Simulation summary

rev-vdW-DF2 gives an ordered monolayer of the thiol C12H10S (R-SH → RS* + H*, R = biphenyl-4-yl, H* on a surface anion) on clean monoclinic HfO2(-111) (remark: this kind of calculation missed its lab check; at one density or more, protons moved, so the layer isn't quite the equation's product) a surface coverage giving the lowest energy per molecule, out of 2.29 and 4.58 of 2.29 molecules/nm².

DD-PBE0 gives interstitial H in amorphous InGaZnO4 of low density (5.24 g/cm³) (168-atom sample no. 8, Fermi level at the conduction band minimum, against ½H2) (remark: a learned potential made the glass; the activation energy is too high, to judge by measurements) an E_f + Em (lowest formation energy, long-range migration barrier), q = +1 of 1.14 eV.

HSE06 on r²SCAN+rVV10 geometries gives zinc blende Al0.67Sc0.33N with Y on 16.7% of the cation sites (stress-free, one quasi-random Al24Sc16Y8N48 cell) (remark: this method missed its lab check) a theoretical band gap (counting any defect levels) of 3.53 eV.

ωB97M-V//ωB97X-D3(BJ) gives the gas-phase dissociative electron attachment e⁻ + ZnH(SMe) → Zn(SMe) + H⁻ (remark: not checked against measurements) a 0 K thermochemical threshold energy of 2.58 eV.

DFT-PBEsol predicts that the band of the C-C stretch of CH3 bonded to C (mixed with the wag of CH2 bonded to C and Si; one mode per cell) at the reacting site after the step O-H* + Si(nPr)Cl3 → O-Si(nPr)Cl2* + HCl on α-cristobalite SiO2(101) surface with 4.9 single silanol groups per nm² (1.6 nm² cell) (remark: not checked against measurements; the product may have lower forms) has an absolute IR intensity A per cell (E-field perpendicular to the surface) of 0.6 km/mol.

B3LYP-D4/C-PCM gives the transition state in the aqueous oxidation of the Ge-H bond of Ge(GeH3)3-H (a cluster model of germanium) by H2O2 (3 further explicit waters, etchant at 1 mol/L, one-step oxidation; at this point: Ge-O forms, H-O forms, Ge-H breaks, O-O breaks and 4 H transfers) a Ge–H_LG distance (LG: leaving group) of 1.665 Å, an abs(ν_imag) of 855 1/cm, an interatomic distance r(Ge-O) for the developing bond of 2.964 Å and an entering group–reaction centre–leaving group angle of 9 degrees.

rev-vdW-DF2 predicts that a substitutional Si atom in the top layer of Mo(111) has a height of the silicon atom over the uppermost atoms of the pristine surface of -0.02 Å, an off-centre displacement of the silicon atom of 0.02 Å, a d_min(Si–Mo) of 2.53 Å, a Bader charge on Si of -0.44 e and a maximal displacement magnitude among host atoms of 0.10 Å.

DD-r²SCAN gives Ir on Si's site in β-Si3N4 (space group P63/m) (net spin 0 μB at charge -3 and 1 μB at charge -4) (remark: an unsure charge correction) an E(-4/-3) - E_VBM of 4.98 eV and an E_CBM - E(-4/-3) of 1.97 eV.

r²SCAN+rVV10//rev-vdW-DF2 predicts that a SiCl2CH2CHCH2 surface species on NiSi(010) with Ni and Si in the outermost layer (axis lengths b < a < c) (remark: the same calculation in rev-vdW-DF2 missed its lab check) has a formation energy referenced to gas-phase CH4, SiH4, HCl and H2 of -1.59 eV.

r²SCAN+rVV10 gives the reaction Si-OH + H2O → Si-OH + H2O of one molecule with one Si-OH bond in Si36O75H6 model of amorphous SiO2 with a 1:6 OH-to-Si ratio (at one 1.61 Å bond picked for a low transition state, with the attacked Si bonded to 4 O, and the leaving O to 1 H and 1 Si at an angle of 120° to the bond) (remark: this method missed its lab check on reaction energies; the glass is a bond-switching model; an exchange, so it measures only a rearrangement of the glass) an E_products − E_reactants (free molecule and empty glass as reactants, byproduct removed to the gas phase) of 0.00 eV.

ωB97X-D3(BJ) predicts that gaseous C2F5Br⁺ (doublet, cation of: bromopentafluoroethane) has a minimum C-F bond length of 1.281 Å, a max. C-F bond distance of 1.327 Å, an interatomic distance d(C-C) of 1.570 Å and a d(C-Br) of 2.210 Å.

ωB97M-V//ωB97X-D3(BJ) predicts that the gas-phase dissociative ionization e⁻ + RhBr(CO)3 → Rh(CO)3 + Br⁺ + 2 e⁻ (remark: not checked against measurements) has a 0 K thermochemical threshold energy of 14.88 eV.

HSE06 on r²SCAN geometries predicts that an In atom (neighbours O at 2.08, 2.10, 2.14, 2.27 and 2.32 Å; nearest metal In at 3.23 Å; 3.03 Å from the defect) at interstitial H (charge 0; as H on metal; nearest metals Zn at 1.7 Å, In at 2.1 Å, Zn at 2.4 Å, Zn at 2.9 Å and In at 3.0 Å) in amorphous In-Zn-O with In:Zn = 1:1 (remark: a learned potential made the glass; the structure isn't a minimum in HSE06; this method's Ga and In couplings were 30 to 70% too small in two measured radicals; the isotropic part lacks core polarization; this form is never the stable one in HSE06) has a ¹¹⁵In hyperfine tensor average (Axx + Ayy + Azz)/3 of -44.8 MHz, a ¹¹⁵In HFCC (smallest-magnitude principal component) of -43.9 MHz, a principal ¹¹⁵In hyperfine coupling constant of intermediate magnitude of -44.2 MHz and a principal ¹¹⁵In hyperfine coupling constant of greatest magnitude of -46.3 MHz.

PBEsol ΔSCF on r²SCAN+rVV10 geometries predicts that an F atom (bonded to Hf) of intact adsorbed HfF4 on TiN(111), with a full layer of O in the places of the next N, and H on one O in three (coverage 1.08 per nm²) (remark: not checked against measurements; an idealized termination; the hole is probably overscreened in this small cell; a charge-transfer final state, so the main line may lie higher) has a F 1s core-electron binding energy shift (ΔCEBE) relative to F bound to Hf in an isolated HfF4 molecule once the adsorbate-free substrate's work function is added of -3.78 eV.

detailed balance with unit sticking on optB88-vdW//rev-vdW-DF2 predicts that the CH2CHOH/Ni(111) adsorption system (remark: the same calculation in rev-vdW-DF2 missed its lab check on binding energies) has a log10 of the rate constant for desorption in s⁻¹ at 200 °C of 6.7, a log10 of the rate constant for desorption in s⁻¹ at 300 °C of 8.5 and a log10 of the rate constant for desorption in s⁻¹ at 400 °C of 9.8.

rev-vdW-DF2 predicts that CHCC adsorbed on Al/Co-terminated CoAl(110) has a net adsorbate charge (Bader partitioning of the electron density) of -1.67 e, a work function change upon adsorption at one adsorbate per 0.91 nm² of -0.17 eV and a highest-frequency harmonic mode of the adsorbate of 2971 1/cm.

DFT-PBEsol predicts that oxygen atoms inserted at random interstitial positions in palladium silicide (Pd2Si) (space group P-62m) (5.8 per 100 lattice sites) (remark: many defects may have changed form on relaxing; a cell changed shape, which a film might not allow) has a Fermi-level DOS per atom of 0.27 states/(eV atom).

PBE0-D3(BJ) on r²SCAN+rVV10 geometries gives one CO molecule in amorphous Si4O5N2 network (at one cell's lowest site, centred 2.86 Å from the nearest atom of the undisturbed glass, closest contact C to O 2.70 Å) (remark: not checked against measurements; a learned potential made the glass; for the intact gas, which may also react with the glass) a solution energy (relative to the free gas, negative if bound) of -0.14 eV.

HISS gives N on O's site in amorphous In-Ga-Zn oxide (In:Ga:Zn = 3:1:2) (at an O site originally bonded to In at 2.10 Å, In at 2.18 Å, In at 2.21 Å, In at 2.27 Å) (remark: a learned potential made the glass; not checked against measurements, and a related check on crystals missed; a single hole may be bound too weakly; one site in one model) an E_CBM - E(-1/0) of 1.23 eV and an E(-1/0) - E_VBM of 1.95 eV.

LAK on r²SCAN geometries predicts that heavily doped Ge (Fd-3m) with P substituting for 0.463% of the host atoms (2.0×10²⁰ cm⁻³) (periodic array of neutral dopants, at the undoped r2SCAN lattice, no spin-orbit coupling, conduction band edge taken at L) (remark: not checked against measurements) has a band velocity renormalization v/v_undoped at the Fermi surface (corrected for Brillouin-zone folding) of 0.97, a Fermi-surface spectral weight of the unfolded band of 92 %, a fraction of the band's weight on phosphorus at the Fermi surface of 2.2 % and a replaced-atom character of the undoped band at the Fermi surface of 0.5 %.

PBE0-D3(BJ)//ωB97X-D3(BJ) predicts that the gas-phase dissociation n-C4H10 → nPr + CH3 (parent molecule: butane) (remark: not checked against measurements) has a bond dissociation energy D_0 of 3.66 eV.

DFT (r2SCAN) gives an O vacancy in a TaN(001)/amorphous HfO2/TaN(001) stack (7.2 Å from the electrode's outer plane at interface 2, in the amorphous HfO2, at a site bonded to 3 Hf, 8.0×10¹³ per cm²) (remark: one site in one model) a defect charge state q at the Fermi level of the electrode of 0.00 e, a number of electrons the electrode gains from the defect, from Bader analysis of 0.00 and a shortest cross-vacancy Hf-Hf distance of 3.21 Å.

rev-vdW-DF2 predicts that Na adatom on a freestanding 1T-phase PtSe2 monolayer (remark: depends on the cell's size; such values missed their lab check) has an E(0/+1) - E_VBM of 0.88 eV, an E_CBM - E(0/+1) of 0.42 eV, an ε(+1/0) vs. vacuum of -4.98 eV, an E(-1/0) - E_VBM of 1.60 eV, an E_CBM - E(-1/0) of -0.29 eV and an ε(0/-1) vs. vacuum of -4.27 eV.

PBEsol on r²SCAN+rVV10 geometries predicts that an unsupported (001) nanosheet comprising 6 cationic layers of orthorhombic Pbcn-Hf0.5Zr0.5O2 (indexed on a 5.0 × 5.7 × 5.2 Å cell, Hf and Zr in alternate planes, with 2 H2O taken up on each face per 28 Å² cell) (remark: not checked against measurements; sensitive to the arrangement of H) has an absolute value of the vacuum-level discontinuity across the film of 0.01 eV.

HSE06 (relaxed in HSE06) gives interstitial O in amorphous In-Zn oxide (In:Zn = 1:3) (at a site where it rests at charge 0 as a peroxide ion, with O bonded to Zn at 1.99 Å, In at 2.20 Å, In at 2.52 Å, and O bonded to Zn at 1.95 Å, In at 2.14 Å) (remark: a learned potential made the glass; not checked against measurements, and a related check on crystals missed; the RPA puts such levels lower in energy; one site in one model) an E_CBM - E(-2/0) of 0.42 eV.

B2GP-PLYP-D3(BJ)//ωB97X-D3(BJ) gives gaseous RuF(CO)4 (name: tetracarbonylfluororuthenium) (remark: not checked against measurements) an ionisation energy (vertical) of 8.08 eV, an adiabatic ionization energy of 7.67 eV, an EA (vertical) of 2.28 eV, an adiabatic electron affinity of 2.92 eV and a vertical detachment energy of the anion of 3.94 eV.

rev-vdW-DF2 gives the NH/W(110) adsorption system (remark: this method missed its lab check) a ΔE_form (ref. NH3(g) and H2(g)) of -1.60 eV.

CCSD(T)//ωB97X-D3(BJ) predicts that the gas-phase dissociative ionization e⁻ + GeMe2Cl2 → GeMeCl2⁺ + CH3 + 2 e⁻ (remark: not checked against measurements) has a 0 K thermochemical threshold energy of 11.09 eV.

ωB97M-V//ωB97X-D3(BJ) predicts that gaseous FeCl2(CO)4 (name: tetracarbonyldichloroiron) has a relative electronic energy of the quintet (singlet = 0) of 0.47 eV.

ωB97M-V//ωB97X-D3(BJ) predicts that the gas-phase dissociation SnOCl2⁺ → SnCl2⁺ + O (remark: not checked against measurements) has a dissociation energy at 0 K of 2.34 eV.

LAK ΔSCF on r²SCAN geometries predicts that an In atom (neighbours O at 2.09, 2.10, 2.13 and 2.25 Å; H at 1.87 Å; nearest metal Ga at 2.99 Å; 1.87 Å from the defect) at an O vacancy holding two H (charge +2; as one H on metal and a hydroxyl; the missing O was bonded to 3 In and 1 Zn; nearest metals In at 2.1 Å, In at 2.1 Å, In at 2.6 Å, Zn at 2.7 Å and In at 3.6 Å) in amorphous mixed oxide of indium, gallium and zinc in the atomic proportions 5:1:3 (remark: not checked against measurements; a learned potential made the glass; includes a lasting rearrangement of the glass; without the cell's charged background, about 0.2 eV higher per unit of positive charge) has a core-electron binding energy shift ΔCEBE of In 3d from the In mean in the defect-free film of 0.32 eV.

r²SCAN+rVV10 predicts that silicon-doped tetragonal-phase Hf0.5Zr0.5O2 (P42/nmc), doping level 12.5% of cation sites (stress-free, one quasi-random Hf14Zr14Si4O64 cell) (remark: the tetragonal cell is distorted, and is tetragonal only on average; the cell is held, and may deform if free) has an effective frequency of the polar phonons of 264 1/cm.